Computed values

PBE+U gives SbFeO3 in R3c, #161 a maximum local spin moment of 4.240 Bohr magnetons.
DFT (PBEsol) predicts that CO2 (carbon dioxide) in C2, #5 (-4.5% biaxial strain in the (001) plane, other dimensions held) (remark: doubtful) has an electron effective mass of 1.54 m_0.
DFT (PBE) predicts that a sheet of TiSTe (remark: doubtful) has an E_vac − EF of 5.1 eV.
LAK gives purple plague (AuAl2) (-0.5% uniaxial strain along [111]) a DOS within ~0.2 eV of EF of 0.294 states/eV per atom, a mean carrier speed at the Fermi energy of 11.27 10⁵ m/s, a strain energy of 0.228 meV/atom and a uniaxial stress (tension positive) of -0.774 GPa.
PET-OMAD-S (machine-learned potential) gives Ga3AlPAs3 in Cm, #8 an atomic volume of 22 Å³/atom.
DFT (PBE) gives Cd3S2Te in C2/m, #12 (+1.5% shear strain between [010] and [100]) a DOS within ~0.4 eV of EF of 0.140 states/eV per atom.
MACE-MPA-0+D3(BJ) (machine-learned potential) predicts that Ga3Al3As5Sb in Cm has a θD^el of 308.2 K.
DFT (PBEsol) gives hafnium nickel germanide (HfNiGe) in F-43m, #216 a formation enthalpy of -0.8 eV per atom.
r2SCAN meta-GGA predicts that ZnSc2S2Se2 in Cmm2, #35 (remark: doubtful: it includes the strain energy of another functional's geometry) has a formation enthalpy of -1.5 eV per atom.
PBE+D3(BJ) gives NiPS3 (nickel thiophosphate) in C2/m, #12 (+3% biaxial strain in the (001) plane, other dimensions held) a mean distance to the closest neighbouring atom of 2.137 angstrom, a shortest P–X distance (X in the first shell) of 2.058 angstrom and a longest P–neighbour distance in the first coordination sphere of 2.169 angstrom.
DFT (PBEsol) predicts that SnHgSTe in R3m, #160 has a ρ_calc of 5.974 g cm⁻³, a mean distance to the closest neighbouring atom of 2.721 angstrom, a lattice parameter a of 4.195 angstrom, a length of lattice vector c of 26.21 angstrom and an average nearest-neighbor distance at the 4-coordinate Sn site of 3.062 angstrom.
MACE-MPA-0 (machine-learned potential) predicts that MgSn3O4 in Cm (at 5 GPa) has an atomic volume of 16 Å³/atom.